First-principles data

| Crystal | Symmetry | System | Functional | Remark | Result |
|---|---|---|---|---|---|
| Ca$_6$HfS$_8$ (calcium hafnium sulfide) | Fm-3m | - | DFT-PBEsol | - | Voigt–Reuss–Hill shear modulus 36.61 GPa; aggregate Young's modulus Y (VRH) 89.90 GPa; single-crystal elastic constant C11 119.9 GPa; single-crystal elastic constant C12 22.58 GPa; single-crystal elastic constant C44 30.24 GPa; VRH Poisson's ratio 0.228 |
| RuCo4Ni2 | I4mm | - | PBEsol+SOC | - | DOS within ~0.2 eV of E$_F$ 1.294 states/eV per atom; largest local magnetic moment (spin contribution) 1.672 μB; magnitude of the largest atomic orbital magnetic moment 0.072 μB |
| NpSb$_2$ (neptunium antimonide) | Cmce | - | DFT-HSE06 | - | magnetic moment 1.27 μB/atom |
| In$_2$GaSe$_2$S | P3m1 | $\mathrm{Br_{Se}}$ defect (site 2 of 4), 1 out of 16 | r2SCAN+D3(BJ) | - | cell length a 3.876 angstrom; lattice constant c 24.72 angstrom; average distance from the impurity site to the 3 nearest atoms 2.856 angstrom; relative change in mean atomic volume 0.141 % |
| KCaSbI$_6$ | P312 | (11-20)-oriented surface, 7.8 Å thick film | DFT-r2SCAN | - | ionization potential 6.43 eV |
| ordered Cs$_{0.5}$Rb$_{0.5}$Cd$_{0.5}$Hg$_{0.5}$Sb | P3m1 | $\mathrm{Ga_{Hg}}$ defect, 1 out of 4 | DFT-PBEsol | doubtful: the moment doesn't fit the electron count, so bands are partly filled on this k-mesh | total spin moment m$_s$ of the cell 0.550 μB; largest local magnetic moment (spin contribution) 0.073 μB |
| GdTlSe$_2$ (gadolinium thallium selenide) | R-3m | (11-20)-oriented surface, 6.2 Å thick film | DFT-r2SCAN | - | largest local magnetic moment (spin contribution) 6.778 μB |
| intermetallic WPt$_3$Ni | C2/c | - | DFT-r2SCAN | - | smallest interatomic separation 2.677 angstrom |